DFT results

When In6PAs5 (P3m1) is calculated with PET-MAD-S 1.6+D3(BJ) (machine-learned potential) (remark: without LO-TO splitting), the top zone-centre optical mode is 313 cm^-1.

We ran HSE06 on Y2ZnIn (P4/mmm) (+2.4% uniaxial strain along [001]) and found that its calculated band gap Eg is 0.00 eV.

When Cd3ZnS4 (P-43m) is calculated with PBEsol+D3(BJ), the mean atomic volume is 22.5 A^3/atom.

When ZnPSeS2 (C2/m, No. 12) is calculated with HSE06+D3, the mean atomic volume is 21.3 A^3/atom.

We ran HSE06 on CaIn2Si2 (C2/m) and found that its calculated band gap Eg is 0.00 eV.

We ran N12-SX on HfSnPt2Se8 (P2/m, No. 10) (+2.4% uniaxial strain along [100]) and found that its calculated Eg^dir is 1.326 eV.

We ran TASK on GaAlB2N4 (Amm2, No. 38) and found that its calculated band gap Eg is 4.29 eV.

When MgCu2Ga (P4/mmm) (+2.4% shear strain between [100] and [001]) is calculated with PBEsol, the density of electronic states g(E) within roughly 0.2 eV on either side of the Fermi level is 0.272 states/eV per atom, the average Fermi velocity is 10.65 10⁵ m/s, the elastic strain energy is 1.594 meV per atom and the shear component of the stress tensor is 1.545 GPa.

When KGaSi (P63/mmc) is calculated with PBEsol, the minimum optical phonon frequency ω_min at the Γ point (imaginary modes negative) is 43.05 cm^-1, the mean κ_lat (T = 300 K) is 7.286 W/(m K), the 300 K lattice thermal conductivity (LTC) transverse to the c axis is 9.958 W/(m K), the c-axis phonon thermal conductivity κph at T = 300 K is 1.942 W/(m K) and the lattice thermal conductivity (κxx + κyy + κzz)/3 at 300 K with one isotope per element is 7.637 W/(m K).

We ran r²SCAN on Ca3MgSe4 (P-43m, No. 215) and found that its mean atomic volume is 32.9 A^3/atom.

When CaPb2MoO6 (C2/m) is calculated with r²SCAN, the average electron effective mass is 0.85 m0.

We ran OFR2 on Mg2Zn4Se3Te3 (P3m1, No. 156) and found that its mean atomic volume is 26.3 A^3/atom.

When W5TiN6 (P3m1, No. 156) is calculated with PBEsol, the density of electronic states g(E) within roughly 0.4 eV on either side of the Fermi level is 0.580 states/eV per atom.

We ran r2SCANh on Cd2Zn3Se4Te (R3m, No. 160) (on the lattice of Mg2Zn3Se4Te) and found that its calculated band gap Eg is 0.92 eV.

We ran PBEsol on Au10CoNi (I4/mmm, No. 139) (remark: not the ground state) and found that its density of electronic states g(E) within roughly 0.4 eV on either side of the Fermi level is 0.656 states/eV per atom, its spin polarisation of the electronic states near the Fermi level is -49.11 %, its Hill-averaged shear modulus GH is 31.72 GPa, its VRH-averaged elastic modulus E is 89.81 GPa, its stiffness matrix element C11 is 215.4 GPa and its stiffness matrix element C12 is 154.2 GPa.

When SrFe2S4 (I4/m, No. 87) (on the lattice of BaFe2S4) is calculated with SevenNet-l3i5 (machine-learned potential), the minimum optical phonon frequency ω_min at the Γ point (imaginary modes negative) is -28.69 cm^-1.

When MgC2 (magnesium acetylide) (C2/m, No. 12) is calculated with PET-MAD-S 1.6+D3(BJ) (machine-learned potential) (remark: without LO-TO splitting), the top zone-centre optical mode is 1916 cm^-1.

We ran HSE06 on PbSiC (Imm2, No. 44) and found that its E_form is 1.02 eV/atom.

In experiments on SnO2 (P42/mnm), a = 4.737, c = 3.186 Å (tetragonal) and the density is 7 g/cm³ (tetragonal). When rutile tin dioxide (P42/mnm, No. 136) is calculated with r²SCAN, the lattice parameter a is 4.766 Å, the lattice parameter c is 3.208 Å, the theoretical density is 6.869 g/cm³, the average nearest-neighbour interatomic distance is 2.062 Å, the minimum first-shell distance around Sn is 2.062 Å and the longest Sn–neighbour distance in the first coordination sphere is 2.070 Å.

When MnHfO3 (R-3, No. 148) is calculated with PBEsol (remark: doubtful), the hole effective mass mh* harmonically averaged over directions is 3.916 m0.

When β-krypton difluoride (at 2 GPa) is calculated with LDA (remark: without LO-TO splitting), the top zone-centre optical mode is 557 cm^-1.

We ran HSE06 on cubic BaNbO3 and found that its density of electronic states g(E) within roughly 0.2 eV on either side of the Fermi level is 0.202 states/eV per atom.

When CsRb3TeHI (Imm2) (+3% shear strain between [100] and [010]) is calculated with PET-MAD-S 1.6 (machine-learned potential), the elastic strain energy is 0.781 meV per atom and the shear component of the stress tensor is 0.184 GPa.

We ran SCAN on Rh3Ir (Pm-3m, No. 221) and found that its calculated band gap Eg is 0.00 eV.